Computed values

O adsorbed on monolayer Sc on Hf(0001)
functional: HSE06 (VASP, free layers: 2, k points: 12, layers: 4)
E<sub>ad</sub> of O at 1/4 ML coverage: -6.27 eV

Sb for Ge in the film (site 1, with 1 Ti and 4 Ge as neighbours) at a contact of amorphous Ti0.33(Si,Ge)0.67 on Si0.5Ge0.5, sample 2
functional: HSE06 + SOC
E<sub>seg</sub> relative to the bulk: -1.10 eV
electron Schottky barrier shift Δφ<sub>Bn</sub>: -0.193 eV

a Σ9(114) grain boundary in W with Cl in hole 1
functional: r2SCAN (our DFT code, on a learned potential's structure, mesh ang: 28, transmission mesh ang: 130)
resistance-area product: 1.863 fΩ m²

Σ17(410) boundary in molybdenum whose interstice 1 is occupied by oxygen
functional: LDA (CP2K, on a learned potential's structure)
resistance-area product: 0.962 fΩ m²

reaction in which In(CH<sub>3</sub>) inserts into the bond between H<sub>3</sub>Si and SiH<sub>3</sub>
functional: CCSD(T) at the basis limit
ΔE‡ for insertion: 114.71 kJ/mol
energy of reaction: -41.74 kJ/mol
ΔE<sub>ST</sub> of the inserting species: 196.70 kJ/mol

reaction in which SiH(NH<sub>2</sub>) inserts into the bond between H<sub>3</sub>Si and SH
functional: HSE06 (Psi4)
ΔE‡ for insertion: 14.25 kJ/mol

Al-doped a-Ti<sub>0.62</sub>(Si,Ge)0.38/Si<sub>0.5</sub>Ge<sub>0.5</sub> contact (sample 2, dopant on Ge site 4 in plane 3, with 3 Ge and 1 Si neighbors)
functional: HSE06 + SOC
E<sub>seg</sub> relative to the bulk: -0.7 eV
electron Schottky barrier shift Δφ<sub>Bn</sub>: 0.497 eV

phosphorus dopant replacing silicon at site 1 of atomic plane 3 (coordinated by 4 Si) at the interface between silicon and amorphous Ti<sub>0.50</sub>Si<sub>0.50</sub>, sample 14
functional: HSE06 + SOC
E<sub>seg</sub> relative to the bulk: -0.33 eV
electron Schottky barrier shift Δφ<sub>Bn</sub>: -0.170 eV